Calculations on the N–vacancy complex (N(O)–V(Y)) in cubic Y2O3 (#206) (charge -3, spin 1/2, on the Y site with 6 O at a mean 2.28 Å, about C1 symmetry, nucleus: Y with 1 N at 2.22 Å and 5 O at 2.27 to 2.36 Å, 2.22 Å from the atom with the most spin) with r²SCAN on HSE06 geometries (remark: the isotropic part lacks core polarization) yield a ⁸⁹Y isotropic hyperfine coupling constant of 7.34 MHz and a ⁸⁹Y dipolar hyperfine coupling constant T (A∥ = A_iso + 2T) of -1.28 MHz.